polar orthorhombic HfO$_2$ (space group 29) with cation-site Mg at 3.12% and compensating O vacancies on 1.56% of the O sublattice, (111) layer strained biaxially by -3%, random alloy modelled by a single Hf$_{31}$MgO$_{63}$ SQS, no domain walls, long axis as 1 and polarization direction as 3, fluorite taken as the nonpolar reference | r²SCAN+rVV10 | clamped-ion piezoelectric constant e33 0.58 C/m² | internal-strain part of the piezoelectric constant e33 -2.51 C/m² | clamped-ion elastic constant C33 482 GPa
polar orthorhombic ZrO$_2$ (space group 29) with cation-site Mg at 6.25% and compensating O vacancies on 3.12% of the O sublattice, (001) layer strained biaxially by +2%, random alloy modelled by a single Zr$_{30}$Mg$_2$O$_{62}$ SQS, no domain walls, long axis as 1 and polarization direction as 3, fluorite taken as the nonpolar reference | r²SCAN+rVV10 | clamped-ion piezoelectric constant e33 0.49 C/m² | internal-strain part of the piezoelectric constant e33 -2.10 C/m² | clamped-ion elastic constant C33 403 GPa
Be-Si co-doped wurtzite AlN with 16.7% Be and 16.7% Si on the cation sites, zero pressure, one Al$_{32}$Be$_8$Si$_8$N$_{48}$ SQS, single-domain state | r²SCAN+rVV10 | clamped-ion piezoelectric constant e33 -0.48 C/m² | internal-strain part of the piezoelectric constant e33 1.75 C/m² | clamped-ion elastic constant C33 510 GPa
Mg-W co-doped wurtzite AlN with 6.25% Mg and 2.08% W on the cation sites, zero pressure, one Al$_{44}$Mg$_3$WN$_{48}$ SQS, single-domain state | r²SCAN+rVV10 | clamped-ion piezoelectric constant e33 -0.42 C/m² | internal-strain part of the piezoelectric constant e33 2.09 C/m² | clamped-ion elastic constant C33 455 GPa
polar orthorhombic (Pca21) ZrO2 with Si on 12.5% of the cation sites, with the dopants filling adjacent cation planes in turn, normal to the polar phase's a axis, stress-free, Zr28Si4O64 cell, single domain, axis 1 the long one and 3 along the polarization as counted from fluorite | r²SCAN+rVV10 (remark: functionals disagree widely) | clamped-ion piezoelectric constant e33 0.48 C/m² | internal-strain part of the piezoelectric constant e33 -2.03 C/m²
polar orthorhombic (Pca21) Hf0.5Zr0.5O2 with Y on 12.5% of the cation sites and compensating vacancies on 3.12% of the O sites, (001) film at -2% biaxial strain, one quasi-random Hf14Zr14Y4O62 cell, single domain, axis 1 the long one and 3 along the polarization as counted from fluorite | r²SCAN+rVV10 | clamped-ion piezoelectric constant e33 0.53 C/m² | internal-strain part of the piezoelectric constant e33 -0.78 C/m² | clamped-ion elastic constant C33 449 GPa
Ce-substituted Pca2₁ HfO$_2$, 6.25% of cation sites, (111) layer strained biaxially by -3%, random alloy modelled by a single Hf$_{30}$Ce$_2$O$_{64}$ SQS, no domain walls, long axis as 1 and polarization direction as 3, fluorite taken as the nonpolar reference | r²SCAN+rVV10 | clamped-ion piezoelectric constant e33 0.64 C/m² | internal-strain part of the piezoelectric constant e33 -2.77 C/m² | clamped-ion elastic constant C33 483 GPa
polar orthorhombic Hf$_{0.25}$Zr$_{0.75}$O$_2$ (space group 29) with cation-site Sc at 6.25% and compensating O vacancies on 1.56% of the O sublattice, fully relaxed (zero stress), one Zr$_{23}$Hf$_7$Sc$_2$O$_{63}$ SQS realization, single ferroelectric domain, Voigt axes 1 ∥ long lattice vector and 3 ∥ P counted from fluorite | r²SCAN+rVV10 | clamped-ion piezoelectric constant e33 0.61 C/m² | internal-strain part of the piezoelectric constant e33 -1.99 C/m² | clamped-ion elastic constant C33 427 GPa
Zn-Ti co-doped wurtzite AlN with 8.33% Zn and 8.33% Ti on the cation sites, (0001) layer biaxially strained by +1%, one quasi-random Al$_{40}$Zn$_4$Ti$_4$N$_{48}$ structure, one polar domain | r²SCAN+rVV10 | clamped-ion piezoelectric constant e33 -0.51 C/m² | internal-strain part of the piezoelectric constant e33 2.48 C/m² | clamped-ion elastic constant C33 428 GPa
Nd-doped wurtzite AlN with Nd on 8.33% of cation sites, zero pressure, one Al$_{44}$Nd$_4$N$_{48}$ SQS, single-domain state | r²SCAN+rVV10 | clamped-ion piezoelectric constant e33 -0.51 C/m² | internal-strain part of the piezoelectric constant e33 2.03 C/m² | clamped-ion elastic constant C33 436 GPa
wurtzite AlN with 8.33% of the anions replaced by P, unstrained single-domain Al$_{48}$P$_4$N$_{44}$ supercell | r²SCAN+rVV10 | clamped-ion piezoelectric constant e33 -0.44 C/m² | internal-strain part of the piezoelectric constant e33 1.98 C/m² | clamped-ion elastic constant C33 444 GPa
polar orthorhombic (Pca2_1) ZrO$_2$, La on 3.12% of cation sites, Y on 3.12% of cation sites, compensating O vacancies on 1.56% of O sites, fully relaxed (zero stress), one Zr$_{30}$LaYO$_{63}$ SQS realization, single ferroelectric domain, Voigt axes 1 ∥ long lattice vector and 3 ∥ P counted from fluorite | r²SCAN+rVV10 | clamped-ion piezoelectric constant e33 0.61 C/m² | internal-strain part of the piezoelectric constant e33 -2.32 C/m² | clamped-ion elastic constant C33 409 GPa
wurtzite AlN with La on 33.3% of the cation sites, (0001) film at -1% biaxial strain, one quasi-random Al32La16N48 cell, single domain | r²SCAN+rVV10 | clamped-ion piezoelectric constant e33 -0.77 C/m² | internal-strain part of the piezoelectric constant e33 1.76 C/m² | clamped-ion elastic constant C33 344 GPa
polar orthorhombic ZrO$_2$ (space group 29) with cation-site La at 6.25% and compensating O vacancies on 1.56% of the O sublattice, (001) layer strained biaxially by +3%, random alloy modelled by a single Zr$_{30}$La$_2$O$_{63}$ SQS, no domain walls, long axis as 1 and polarization direction as 3, fluorite taken as the nonpolar reference | r²SCAN+rVV10 | clamped-ion piezoelectric constant e33 0.52 C/m² | internal-strain part of the piezoelectric constant e33 -3.11 C/m² | clamped-ion elastic constant C33 381 GPa
polar orthorhombic ZrO$_2$ (space group 29) with cation-site Sr at 6.25% and compensating O vacancies on 3.12% of the O sublattice, (001) layer strained biaxially by +2%, random alloy modelled by a single Zr$_{30}$Sr$_2$O$_{62}$ SQS, no domain walls, long axis as 1 and polarization direction as 3, fluorite taken as the nonpolar reference | r²SCAN+rVV10 | clamped-ion piezoelectric constant e33 0.51 C/m² | internal-strain part of the piezoelectric constant e33 -2.61 C/m² | clamped-ion elastic constant C33 382 GPa
polar orthorhombic HfO$_2$ (space group 29) with cation-site In at 12.5% and compensating O vacancies on 3.12% of the O sublattice, fully relaxed (zero stress), one Hf$_{28}$In$_4$O$_{62}$ SQS realization, single ferroelectric domain, Voigt axes 1 ∥ long lattice vector and 3 ∥ P counted from fluorite | r²SCAN+rVV10 | clamped-ion piezoelectric constant e33 0.50 C/m² | internal-strain part of the piezoelectric constant e33 -1.69 C/m² | clamped-ion elastic constant C33 435 GPa